r2SCAN with semicore states predicts that an O atom (bonded to 4 In at 2.16 to 2.34 Å) in amorphous In-Ga oxide (In:Ga = 2:1) (defect-free, quenched sample 8) (remark: such values missed their lab check; a learned potential made the glass) has a ¹⁷O quadrupole coupling constant (C_Q) of 1.49 MHz. r2SCAN+rVV10//rev-vdW-DF2 predicts that the reaction Rh(acac)(cod)* → Rh(cod)* + acac* on Rh(111) precovered with 11.4 Al per nm² (1.57 nm² cell, acac: acetylacetonate, cod: 1,5-cyclooctadiene) (remark: the same calculation in rev-vdW-DF2 missed its lab check on clean surfaces' barriers; the layer has a lower arrangement that the search missed; the search may have missed a lower arrangement of the layer; the slab's lower magnetic state isn't used; it binds differently on the clean surface; the clean surface's value is doubtful) has a ΔE_TS relative to the clean surface (gas-phase reference for both) of -1.51 eV. LAK on r2SCAN geometries gives a Zn atom (bonded to 5 O at 2.00 to 2.21 Å) in amorphous Ga-Zn-O with Ga:Zn = 1:5 (pristine structure from quench run 3) (remark: such values missed their lab check; a learned potential made the glass) an electric quadrupole interaction constant C_Q(⁶⁷Zn) of 16.4 MHz. DD-PBE0 on HSE06 geometries gives the La-Ti pair (LaZr–TiHf) in HfZrO4 in Pc (polar orthorhombic phase, Hf and Zr in alternate (001) planes, charge 0, spin 1/2, about C1 symmetry, nucleus: O with 2 Zr at 2.05 to 2.18 Å and 1 Hf at 2.11 Å, 2.62 Å from the atom with the most spin) (remark: a lower, rearranged state exists) an isotropic part of the ¹⁷O hyperfine tensor of -6.44 MHz, an anisotropic ¹⁷O hyperfine coupling constant b (A∥ = a + 2b) of -7.77 MHz and a net unpaired spin inside the atomic Voronoi polyhedron of 0.045 electrons. r2SCAN gives LiTaO3 in R3c (LiNbO3-type structure, in biaxial tension in (0001), equal strains in the plane, free along its normal) (remark: past the first instability in r2SCAN) a ΔV/V_0 at 8% biaxial strain of 12.9 % and a ΔV/V_0 at 10% biaxial strain of 17.4 %. HISS predicts that oxygen vacancy with incorporated fluorine near the interface between amorphous HfO2 and the amorphous SiO2 beneath it (within non-crystalline HfO2, 2.7 Å from interface no. 1) (remark: one site in one model; includes a wider rearrangement of the stack; a lower structure may be missing; not checked against measurements) has a passivation reaction energy referenced to F2 molecules, with the Fermi level at mid-gap of amorphous HfO2 (negative = exothermic) of -4.68 eV and a passivation reaction energy with HF as source and 1/2 H2 as by-product, E_F at mid-gap of amorphous HfO2 (negative if exothermic) of -1.64 eV. r2SCAN molecular dynamics gives a knocked-on gallium atom in GaN in P63mc (hexagonal wurtzite lattice, struck atom bound to 4 nitrogen atoms, cell of 192 atoms at 0 K, a single 29.7 eV recoil in the [0.91 -0.22 -0.69 -1] direction, 48° from heading straight for a bonded atom, initial line of flight missing the nitrogen atom 4.5 Å ahead by 0.9 Å) a potential energy relative to the perfect crystal at 6.21 fs of 2.45 eV, a potential energy relative to the perfect crystal at 8.72 fs of 3.95 eV, a potential energy relative to the perfect crystal at 11.3 fs of 5.14 eV, a potential energy relative to the perfect crystal at 18.16 fs of 8.53 eV, a potential energy relative to the perfect crystal at 25.73 fs of 11.91 eV and a potential energy relative to the perfect crystal at 38.07 fs of 13.86 eV. r2SCAN molecular dynamics predicts that the recoil ejection of ZnCl from the surface of wurtzite ZnO(10-10), initially bare, with O replaced by 2 Cl at 0.7 per nm² (collective outward surface-normal recoil of 7.225 eV on ZnCl with its co-shared ligands, 2 Zn-O, 1 Zn-Cl and 1 Cl-Zn substrate bonds, Zn 1.71 Å below the highest atom, 1.34 nm² cell, 0 K, one trajectory) (remark: may be off, as the trajectory didn't conserve energy well) has an increase in potential energy at t = 202.6 fs of 5.57 eV and an increase in potential energy at t = 271.6 fs of 4.72 eV. DD-PBE0 on r2SCAN geometries predicts that an extra Ir atom in phosphosilicate glass with one P to eight Si (Fermi level at mid-gap) (remark: not checked against measurements; the glass is a bond-switching model) has a preferred charge state of 0.00 e. r2SCAN predicts that an O atom (bonded to 1 In, 1 Ga and 1 Zn; 2.52 Å from the defect) at an O vacancy with one H 2.5 Å away (charge -1; as H on metal; the missing O was bonded to 2 In, 1 Ga and 1 Zn; the metals nearest to the vacant site are In at 1.8 Å, In at 1.9 Å, Ga at 2.3 Å, Zn at 2.5 Å and Zn at 3.7 Å) in amorphous In-Ga-Zn oxide (In:Ga:Zn = 1:3:2) (remark: such values missed their lab check; a learned potential made the glass; metals trap two of the electrons, and in HSE06 such forms are almost never as stable as charge +1) has a ¹⁷O quadrupole coupling constant (C_Q) of 5.47 MHz and an electric field gradient asymmetry parameter of 0.56. HSE06 at r2SCAN's lattice gives the P-Ti pair (PC–TiSi) in 4H-SiC in P63mc (4H phase, defect charge 0, point group Cs but approximately C3v) a ⟨d(P–Si)⟩ over 3 Si neighbors of the defect P of 2.150 angstrom. r2SCAN predicts that the tetragonal P42/nmc phase of Hf0.5Zr0.5O2 with Al (6.25% of cation sites) and Gd (6.25% of cation sites), charge-balanced by vacancies on 3.12% of the O sublattice (cell and ions relaxed to zero stress, single Hf14Zr14Al2Gd2O62 SQS cell) (remark: the same calculation in r2SCAN+rVV10 missed its lab check; the tetragonal cell is distorted, and is tetragonal only on average) has a ΔE relative to the polar Pca2_1 phase of -55.2 meV per formula unit. r2SCAN-D4//ωB97X-D3(BJ) gives the gas-phase ligand exchange CrO2Cl2 + SiH2I2 → CrO2ClI + SiH2ClI (remark: not checked against measurements) a Δ_rH(298 K) of -23.6 kJ mol⁻¹. r2SCAN gives an N dangling bond (backed by two Si) with added F near the interface of Si3N4 on the polar faces of GaN (5.4 Å into the amorphous Si3N4 from interface 1, the Ga face, (0001), of GaN against Si3N4) (remark: one site in one model; the site was built around H, so may be tight; a lower structure may be missing; the passivant doesn't stay bonded at the defect; the defect moves or rebonds away from this site; not checked against measurements) a binding energy with respect to atomic F (positive = exothermic binding), q = -1 → -1 of 3.46 eV, an energy gain upon attaching an isolated fluorine atom with the electron chemical potential at the VBM of GaN of 1.30 eV, a F binding energy relative to the gas-phase atom (positive when bound, E_F midway between the VBM and CBM of GaN) of 3.29 eV and an E_bind(F) (isolated-atom reference, exothermic positive, E_F = E_CBM of GaN) of 3.65 eV. HSE06 gives the Li interstitial (Li_i) in zinc-blende ZnS a shortest Li–S bond length, q = +1 of 2.31 angstrom. PBEsol predicts that Zr diffusion along the coincidence interface of Cu(111) with Ti(0001) (matched at 4:3 surface cells, rotated by 30°, Ti strained by -0.6% and -0.6%) (remark: the same calculation in r2SCAN missed its lab check; an idealized interface) has an E_segr vs the solute in its ground-state site in bulk Cu (<0 = bound) of -0.15 eV. rev-vdW-DF2//r2SCAN+rVV10 gives the etch step (*C)2(*CH)CH + CF3(g) → (*C)2(*CH)C• + CHF3(g) (CF3• taking H) on H-terminated diamond(100)-(2×1), one H per dimer atom (1.01 nm² slab model) (remark: not checked against measurements) an E_ads of the reactant (negative if bound) of -0.16 eV, a net energy change from isolated reactants to isolated products of -0.04 eV, an energy of reaction from infinitely separated reactants to surface-bound products prior to desorption of -0.33 eV and a desorption energy of the gas-phase product of 0.29 eV. r2SCAN+rVV10 on rev-vdW-DF2 geometries predicts that an ordered monolayer of the carboxylic acid C9H18O2 (R-COOH → RCOO* + H*, R = octyl, H* on a surface anion) on clean RuO2(110) surface (3.4 × 10¹⁴ molecules/cm², 2 per cell) (remark: not checked against measurements; r2SCAN+rVV10's magnetism here may be an artefact; without spin, though the layer may be magnetic) has a reaction energy per molecule relative to the uncoated surface and gas-phase molecules (negative = favorable) of -3.11 eV. r2SCAN predicts that Fe_i diffusion in ZrN in Fm-3m has a Q_B(Fe, TS) from Bader charge analysis of -0.07 e, a Fe magnetic moment at the saddle point of 0 μB, a transition-state relaxation volume of 16.1 Å^3, a nearest iron-nitrogen distance at the transition state of 1.87 angstrom and a nearest iron-zirconium distance at the transition state of 2.02 angstrom. r2SCAN with HSE06 band edges gives a Sb substitutional on Al (SbAl) in InAlP2 in P-4m2 (remark: such peaks were too low in GaN) a PL band maximum ħω_max for radiative capture of a VBM hole in charge state 0 of 1.02 eV. DD-PBE0 gives diffusion of the B interstitial or interstitialcy along the Σ5 (210)[001] symmetric tilt grain boundary in diamond-cubic Si (charge 0) (remark: not checked against measurements; its electronic state is unsure; a filled level lies in the conduction band, so the defect's own charge may not be the cell's) a lowest-direction migration energy relative to bulk of 0.63 eV and a migration barrier in the easiest direction minus the bulk's, plus the segregation energy of -0.40 eV. r2SCAN molecular dynamics predicts that a knocked-on aluminum atom in AlF3 (α-AlF3 structure, struck atom bonded to 6 F, 176-atom cell, T = 0 K, recoil along [-0.73 1 -0.27 0.68] (four-index hexagonal axes), 43° off the nearest bond vector, passing 0.8 Å from the F atom 3.6 Å ahead, one 29.7 eV recoil run) has a residual Al vacancy count of 1, a residual F vacancy count of 0.00, a number of surviving interstitials, off-site atoms and antisites of 2, a number of atoms relocated to another lattice site of their own species of 0.00 and a final PKA distance d_final from its starting site of 2.0 angstrom. r2SCAN predicts that an O atom (bonded to 2 Ga and 1 Zn; 3.43 Å from the defect) at an O vacancy with one H 2.3 Å away (charge -1; as H on metal; the missing O was bonded to 2 In and 2 Zn; the metals nearest to the vacant site are Zn at 1.6 Å, In at 1.8 Å, Zn at 1.9 Å, In at 2.3 Å and Ga at 3.4 Å) in a-InGaZnO4 cooled at a rate of 270 × 10¹² K/s (remark: not checked against measurements; a learned potential made the glass; it may ionize in a larger cell; metals trap two of the electrons, and in HSE06 such forms are almost never as stable as charge +1; without the cell's charged background, about 0.2 eV higher per unit of positive charge; with the core hole its sign may differ) has an initial-state O 1s core-level binding energy shift relative to the O average in the defect-free film of -0.10 eV and an initial-state chemical shift of the O 1s XPS binding energy from the same atom's defect-free value of -0.22 eV. r2SCAN on r2SCAN+rVV10 geometries gives an O atom (bonded to H and O; donating an H bond to N) of intact adsorbed H2O2 on pristine β-Si3N4(0001) (coverage 0.67 × 10¹⁴ cm⁻²) (remark: the surface is metastable, as it has a lower form; at best metastable, as a reacted form is lower) an O Bader charge (ground state) of -0.54 e.